{"compound": "gaseous Rh(acac)(chd)", "system": "name: (acetylacetonato)(1,3-cyclohexadiene)rhodium", "method": "binary-encounter-Bethe (BEB) theory on Hartree-Fock orbitals with an ωB97M-V threshold", "remark": "not checked against measurements; Hartree-Fock's electronic state may differ from DFT's", "Maxwellian EII rate coefficient at kT_e = 2 eV [m³/s]": 1.2e-15, "Maxwellian EII rate coefficient at kT_e = 3 eV [m³/s]": 7.8e-15, "Maxwellian EII rate coefficient at kT_e = 5 eV [m³/s]": 4.5e-14, "Maxwellian EII rate coefficient at kT_e = 10 eV [m³/s]": 2.2e-13}
{"compound": "a 5-atom Pd cluster on bare θ-TaN(0001), ending in Ta", "system": "lowest form found, unreacted with the surface", "method": "RPBE", "remark": "the same calculation in r2SCAN+rVV10 missed its lab check; a larger cell may hold a lower, longer shape", "energy released per atom when isolated adatoms aggregate into the cluster (positive if exothermic) [eV]": -0.04, "binding energy of one atom to the rest of the adsorbed cluster, relative to an isolated adatom (positive if bound) [eV]": -0.05, "cohesive energy per atom of the adsorbed cluster, including its bonding to the surface, vs. free atoms (positive = bound) [eV]": 4.30, "dissociation energy into adsorbed 3-atom and 2-atom clusters [eV]": -0.01}
{"compound": "a Ge vacancy near the interface of pseudomorphic Si0.5Ge0.5 on Si(001)", "system": "4.9 Å into the Si0.5Ge0.5 from interface 1, at a site bonded to 2 Ge + 2 Si", "method": "TASK", "remark": "one site in one model; shallow levels aren't counted", "thermodynamically stable charge state for EF at the Si0.5Ge0.5 valence band maximum [e]": 0.00, "q(EF = E_CBM), Si0.5Ge0.5 [e]": -2}
{"compound": "elementary step AlH(CH3)2* + ScCl3* → AlH(CH3)2Cl* + ScCl2* on Al/Sc-terminated Al3Sc(111)", "method": "rev-vdW-DF2", "remark": "the saddle has no imaginary mode on a rigid slab", "length of the breaking Sc-Cl bond in the transition state [Å]": 4.03, "forming Al-Cl bond distance at the TS [Å]": 2.47, "net charge on the adsorbate at the saddle point (Bader partitioning) [e]": -0.86, "ΔZPE‡ (forward) [eV]": 0.01}
{"compound": "O-vacancy defect in low-density a-InGaZnO4 (5.24 g cm⁻³)", "system": "168-atom sample no. 4, Fermi level at the conduction band minimum, against ½O2", "method": "HISS", "remark": "a learned potential made the glass; not checked against measurements", "formation energy of the energetically most favourable site, charge +2 [eV]": 3.01, "formation energy of the energetically most favourable site, charge 0 [eV]": 2.92}
{"compound": "baddeleyite-type hafnium oxide", "system": "H_i–F_O, charge 0, on the O site with 3 Hf at 2.04 to 2.14 Å, atom: F with 3 Hf at 2.15 to 2.28 Å and 5 O at 2.52 to 2.64 Å, part of the defect", "method": "HSE06 ΔSCF on r2SCAN geometries", "remark": "such values missed their lab check, which had only other elements", "F 1s XPS chemical shift vs. F on the O site (q = +1) [eV]": -0.62}
{"compound": "gas-phase dissociative ionization e⁻ + Ga(iPr)2 → Ga(iPr)⁺ + iPr + 2 e⁻", "method": "PBE0-D3(BJ)//ωB97X-D3(BJ)", "remark": "not checked against measurements", "thermochemical onset at 0 K [eV]": 7.99}
{"compound": "the fcc Ir(111) / L10 TiAl(101) junction", "system": "listed from the bottom up, matched at 4:2 surface cells, strained by up to 2.5%, close-packed rows parallel", "method": "r2SCAN + Landauer transport", "remark": "this method missed its lab check on sharp joins of pure metals; an idealized interface; its magnetic state is unsure", "spin-up areal resistance [fΩ m²]": 2.51, "spin-down resistance-area product [fΩ m²]": 2.76}
{"compound": "the gas-phase ion-pair formation e⁻ + TaCl3(NH2) → TaCl3⁺ + NH2⁻ + e⁻", "method": "B2GP-PLYP-D3(BJ)//ωB97X-D3(BJ)", "remark": "not checked against measurements", "thermochemical onset at 0 K [eV]": 10.96}
{"compound": "gaseous Ti(MeCp)Cl3⁻", "system": "doublet, anion of: trichloro(methylcyclopentadienyl)titanium", "method": "ωB97X-D3(BJ)", "least positive Hirshfeld spin population of any chlorine atom": 0.02, "maximum Hirshfeld spin population on a single Cl atom": 0.04}
{"compound": "amorphous In-Ga-Zn oxide (In:Ga:Zn = 5:1:3)", "system": "O atom (neighbours Zn at 2.11 Å (which has 4 O), In at 2.12 Å (5 O), Zn at 2.20 Å (5 O), In at 2.32 Å (5 O); 2.54 Å from the defect) at an O vacancy (charge +2; the missing O was bonded to 3 In; nearest metals In at 2.3 Å, In at 2.6 Å, In at 2.6 Å, Zn at 2.9 Å and In at 2.9 Å)", "method": "HSE06 ΔSCF on r2SCAN geometries", "remark": "not checked against measurements; a learned potential made the glass; without the cell's charged background, about 0.2 eV higher per unit of positive charge", "O 1s binding energy relative to the average for oxygen in the defect-free film [eV]": 0.02}
{"compound": "interstitial oxygen in amorphous indium zinc oxide (In:Zn = 1:2)", "system": "at a site where it rests at charge 0 as a peroxide ion, with O bonded to Zn at 1.95 Å, Zn at 2.30 Å, In at 2.31 Å, and O bonded to Zn at 1.93 Å, Zn at 2.11 Å, Zn at 2.41 Å", "method": "DD-PBE0", "remark": "a learned potential made the glass; not checked against measurements, and a related check on crystals missed; a single hole may be bound too weakly; one site in one model", "U_eff [eV]": -0.56}
{"compound": "atomic N adsorbed on Mo(110), with half a layer of O in threefold hollows (2×1)", "system": "coverage 0.89 per nm²", "method": "r2SCAN+rVV10", "energy cost of deforming the surface to its adsorbed geometry [eV]": 0.98, "E_int between the deformed adsorbate and surface [eV]": -6.96, "nonlocal dispersion contribution to the adsorption energy [eV]": -0.13, "ΔZPVE upon adsorption [eV]": 0.09, "largest harmonic wavenumber of the adsorbed species [cm⁻¹]": 649}
{"compound": "the reaction IrF6* + BH2* → IrF5* + BH2F* on Ir(211)", "method": "RPBE//rev-vdW-DF2", "remark": "this method puts whole depositions too far uphill; a bond is so stretched that an adsorbate may be little more than its pieces", "ΔE_rxn (species adsorbed separately) [eV]": -1.05}
{"compound": "aqueous [In(C2H4N4)(H2O)5]³⁺", "system": "octahedral, singlet, ligand bound by 1 ring N, protonated at ring N; ligand, in any protonation state: 3-amino-1,2,4-triazole", "method": "B3LYP-D4/C-PCM with no outer waters", "r(O–H) for the most positive H [Å]": 0.974, "zero-point energy (ZPE) [kJ mol⁻¹]": 530.5, "coordination number of indium": 6}
{"compound": "a-SiO2 with a surface OH coverage of 4.1 per nm²", "system": "reaction O-[C5H13O2Si]* + Hf(NEtMe)4 → O-Hf(NEtMe)3* + [C5H13O2Si]NEtMe (Hf(NEtMe)4 = tetrakis(ethylmethylamido)hafnium) at a full inhibitor layer of trimethoxy(propyl)silane (bound by Si(nPr)(OMe)3 + H* → SiC5H13O2* + CH4O; 2.8 per nm²), less one molecule per cell,, 1.45 nm² cell, gas at 10 Pa", "method": "transition-state theory on optB88-vdW//r2SCAN+rVV10", "remark": "not checked against measurements; crowded by its periodic images; one patch of a glass that a learned potential made; the slab has a lower form; with estimated vibrations", "log10 of the surface reaction rate constant relative to the adsorbed state, k in s⁻¹, T = 250 °C": -15.2}